According to RPBE, an isolated Mo adatom on Mo(110) with 0.25 ML of Bi substituted into the surface layer (remark: not checked against measurements; the adatom is metastable, as it's lower once it enters or rearranges the surface; it may sink or react before it hops; the adatom is partly embedded, or the surface buckles under it; the added element's arrangement is assumed) has a minimum activation energy for surface diffusion by hopping of 0.928 eV, a hopping diffusion barrier along the second easiest direction of 1.308 eV and an Ea for exchange with a surface atom of 0.335 eV.

At the RPBE level, a single Mo adatom on Ru(0001) under 1.5% of biaxial compression (remark: not checked against measurements) shows a minimum activation energy for surface diffusion by hopping of 0.545 eV.

According to PBEsol, a single Cu adatom on W(110) with Mg in a quarter of its top layer (remark: not checked against measurements; the added element's arrangement is assumed) has a minimum activation energy for surface diffusion by hopping of 0.867 eV.

According to RPBE, an individual Ru adatom on Rh(111) in the presence of 0.25 ML of coadsorbed I (remark: not checked against measurements; the adatom is metastable, as it's lower once it enters or rearranges the surface; functionals disagree on its spin; the added element's arrangement is assumed) has a minimum activation energy for surface diffusion by hopping of 0.382 eV.

At the RPBE level, an isolated Al adatom on Al(111) with 0.25 ML of In substituted into the surface layer (remark: not checked against measurements; the added element's arrangement is assumed) shows a minimum activation energy for surface diffusion by hopping of 0.498 eV and an Ea for exchange with a surface atom of 0.528 eV.

At the RPBE level, a single Mo adatom on Cu(100) with a quarter monolayer of N (remark: not checked against measurements; the adatom is metastable, as it's lower once it enters or rearranges the surface; the added element's arrangement is assumed) shows a minimum activation energy for surface diffusion by hopping of 1.528 eV.

According to rev-vdW-DF2, a single Cu adatom on clean GaAs(110) (remark: the same calculation in r2SCAN+rVV10 missed its lab check on barriers; the adatom is metastable, as it's lower once it enters or rearranges the surface) has a minimum activation energy for surface diffusion by hopping of 0.084 eV and a hopping diffusion barrier along the second easiest direction of 0.823 eV.

At the RPBE level, a single Mo adatom on Co(0001) with Mg in a quarter of its top layer (remark: not checked against measurements; the adatom is metastable, as it's lower once it enters or rearranges the surface; the added element's arrangement is assumed) shows a minimum activation energy for surface diffusion by hopping of 1.396 eV.

According to RPBE, a single Si atom adsorbed on the pristine β-Mo2N(001) surface (remark: the same calculation in r2SCAN+rVV10 missed its lab check on barriers) has a minimum activation energy for surface diffusion by hopping of 1.398 eV.

At the HSE06//r2SCAN+rVV10 level, an adsorbed Cu monomer on ML 1T-SnS2 (remark: the same calculation in r2SCAN+rVV10 missed its lab check on barriers; may depend on the cell and k-mesh) shows a minimum activation energy for surface diffusion by hopping of 0.644 eV.

At the r2SCAN+rVV10 level, Ir/Ir(111), single adatom (remark: this method missed its lab check on barriers) shows a minimum activation energy for surface diffusion by hopping of 0.352 eV.

At the rev-vdW-DF2 level, a single Cu atom adsorbed on the pristine β-Si3N4(0001) surface (remark: the same calculation in r2SCAN+rVV10 missed its lab check on barriers; the surface is metastable, as it has a lower form) shows a minimum activation energy for surface diffusion by hopping of 0.552 eV.

At the rev-vdW-DF2 level, an isolated Ir adatom on F-passivated Si(111) with one F per top-layer Si atom (remark: the same calculation in r2SCAN+rVV10 missed its lab check on barriers; it lies within the top layers, so is no ordinary adatom; an idealized termination) shows a minimum activation energy for surface diffusion by hopping of 1.877 eV.

At the RPBE level, Ru adatom on bare WC(0001), W-terminated (remark: the same calculation in r2SCAN+rVV10 missed its lab check on barriers) shows a minimum activation energy for surface diffusion by hopping of 0.642 eV.

According to r2SCAN+rVV10 in VASP, a single Ir adatom on bare Ge(100), with buckled dimers (p(2×2)) (remark: this method missed its lab check on barriers; a lower site may have been missed; the adatom is metastable, as it's lower once it enters or rearranges the surface; it may sink or react before it hops) has a minimum activation energy for surface diffusion by hopping of 0.969 eV.

According to r2SCAN+rVV10, a Bi adatom on Ag(111) (remark: this method missed its lab check on barriers) has a minimum activation energy for surface diffusion by hopping of 0.056 eV.